Calculated properties

- WAlP2S (P-3m1): HSE calculated minimum direct energy gap 1.05 eV
- Rb2MgMnF6 (Fm-3m), temperature: 300, mass of: Rb, mass: 39.1: Boltzmann equation in r2SCAN+U, with Rb's mass set to 39.1 (remark: without scattering by spins) b-axis κ_L at 300 K (r2SCAN+U, phonon BTE, one element's mass altered) 4.62 W/(m·K), κ_L along c at 300 K (r2SCAN+U BTE, modified mass for one element) 4.62 W/(m·K)
- MgHfB4 (P6/mmm): r²SCAN shear modulus 154 GPa, Young modulus 363 GPa
- Cu7Ag (Pmmm): linear response in r2SCAN EPC constant λ 0.13
- TbOCl (P4/nmm), (001) surface: r²SCAN surface formation energy 0.19 J/m^2
- AlSi2C2N (P6_3mc): r²SCAN cell volume per atom 10.4 A^3/atom
- Sr2GaIrAsO3 (P4/nmm): GGA-PBEsol formation energy from the elements -1.93 eV atom⁻¹
- Mg4VO5 (P-3m1), temperature: 300: HSE (remark: without scattering by spins) HSE06 BTE lattice thermal conductivity κ_L in the best-conducting direction at 300 K 24.76 W/(m·K), average isotopically pure lattice thermal conductivity at 300 K (BTE, HSE06) 24.16 W/(m·K), lattice contribution to the a-axis thermal conductivity at 300 K (HSE06 + BTE) 24.76 W/(m·K), BTE-calculated LTC along the b axis at 300 K using HSE06 24.76 W/(m·K), lattice thermal conductivity along the c axis at 300 K (BTE, HSE06) 17.18 W/(m·K)
- ErFe2Ge2C (P4/mmm): r²SCAN (remark: 4f moments left out; the magnetic order is undecided) magnetic moment 0.00 Bohr magnetons per atom
- Mg3SbAs (P3m1), temperature: 600, bands: hse06, carriers: electrons, doping: 19: phonons at Γ and the response to a field (r2SCAN+rVV10) ε_s (AMSET input) 23.9, effective energy of the polar optical phonons 28 meV
- Ti3Ru3AsP2 (Pnma), (110) surface: r2SCAN+rVV10 surface formation energy 2.29 J/m^2
- Mg3Cu8Sn (R3m): r²SCAN magnetic moment 0.00 Bohr magnetons per atom
- Sc4As3Se (Pm-3m), spin-orbit: if heavy: r²SCAN lowest principal value of ρ_e-ph at 300 K from r2SCAN with any correction for spin-orbit interaction 18.20 μΩ cm, resistivity along the most resistive direction divided by that along the least resistive (r²SCAN, any spin-orbit correction included) 1.00, electrical resistivity due to phonon scattering at 77 K in the Ziman approximation, using r2SCAN with any correction for spin-orbit interaction 1.84 μΩ cm, phonon-limited TCR at 300 K (r2SCAN, including any SOC correction) 0.386 % per K, r2SCAN Drude scattering time τ of electrons at 300 K, including any SOC correction 19.8 fs, bare plasma frequency from the r2SCAN functional, after any correction for spin-orbit effects 3.68 eV
- MoSb2O6 (Aea2): HSE calculated band-gap energy 2.56 eV
- FeInSn2O6 (R3): r²SCAN cell volume per atom 12.5 A^3/atom
- ZnGa2P2S (Cmc2_1): r²SCAN cell volume per atom 20.1 A^3/atom